Computed values

crystal, method, grain boundary specific resistivity [fΩ m²]
vacancy-containing (202̄1) GB in Ru (tight site vacant), "LDA (SIESTA, on a learned potential's structure, single-ζ)", 0.5513
Σ17(410) grain boundary in Cu with S at interstitial site 1, "LDA (SIESTA, on a learned potential's structure, basis: double-ζ polarised)", 0.6745
a Σ5(210) grain boundary in Cu with its tight atom taken out, "LDA (CP2K, on a learned potential's structure)", 0.1349
Σ5(310) boundary of molybdenum with its compressed atomic site left vacant in a cell enlarged by a factor of 2, "LDA (SIESTA, unrelaxed, minimal basis)", 0.6045
(101̄3) ruthenium grain boundary containing a substitutional sulfur impurity at its compact site, "LDA (CP2K, on a learned potential's structure)", 0.5418